Computed values

We ran r2SCAN on BaZn5 [Cmcm, orthorhombic] and found that its barium electric field gradient (Vzz) is -7.83 ×10²¹ V/m², its quadrupole asymmetry parameter for barium is 0.57, its magnitude of the Ba quadrupole coupling constant is 44.7 MHz and its highest Ba NQR frequency is 23.5 MHz.
We ran r2SCAN on CaZrAs2 [R3m] and found that its interband ε2 at 3 eV is 8.6 and its interband ε2 at 5 eV is 8.9.